Computed values

[PET-OMAD-S (machine-learned potential)] Zr2TiNb3 (space group P-6m2): atomic volume = 18.7 A^3/atom
[LDA] HfZr2Se6 (space group R-3), freestanding sheet, 2L: EA = 5.47 eV
[PBE] Li3LaCSe (space group P3m1): m_e* = 0.75 mₑ
[PBEsol] TiMoC (space group P3m1): atomic volume = 12.3 A^3/atom
[PBEsol] PdNiGe2 (space group P21/m): lattice constant a = 5.559 Å, lattice constant b = 3.484 Å, c-axis length = 5.984 Å, density ρ = 8.894 g/cm^3, ⟨d_NN⟩ = 2.387 Å, interaxial angle β in the conventional cell = 90.33 degrees
[r2SCAN] In3NAs2 (space group P3m1), C substituting for N, 1 in 4: substitutional energy = 1.69 eV
[PBEsol] titanium disilicide, (001)-oriented film, approximately 7 Å thick, with Sn on the outermost Si sites: mean density of states in a window of roughly ±0.2 eV centred on E_F = 0.583 states/eV per atom
[PBEsol] TiTaMo2 (space group Imm2): lattice constant a = 3.157 Å, lattice constant b = 4.439 Å, c-axis length = 9.091 Å, density ρ = 10.97 g/cm^3, ⟨d_NN⟩ = 2.691 Å, shortest nearest-neighbor distance = 2.654 Å
[WC] stannous sulfide (space group Pnma), (110) slab, 9.4 Å thick (remark: doubtful): ionisation energy = 4.92 eV; vs measured: SnS (Pnma): ionisation energy = 4.71 eV (single crystal, 300 K, XPS)
[HSE03] MnB2VO6 (space group R-3): largest on-site spin moment = 4.043 μB
[MACE-MPA-0 (machine-learned potential)] NaMgAs (space group P4/nmm), V_Mg[0], 48-atom supercell, elemental reference states: formation energy E_f = 1.76 eV
[PBE] Mg2SnSiN4 (space group I-4), (100) slab, 11.8 Å thick: work function Φ = 5.33 eV
[HSE06] elemental silicon, (001) slab, film thickness: 10.9 Å, termination: H: EA = 3.57 eV
[RPBE] cadmium(II) telluride, (110) slab, 11.7 Å thick: EA = 3.85 eV; vs measured: CdTe (cubic, F-43m): electron affinity = 4.28 eV
[PBE+D3(BJ)] SbGaSe2Te (space group Cm), sheet, 1 layer: ΔH_f = -0.23 eV atom⁻¹
[PBEsol] TaW2S6, sheet: ΔH_f = -0.96 eV atom⁻¹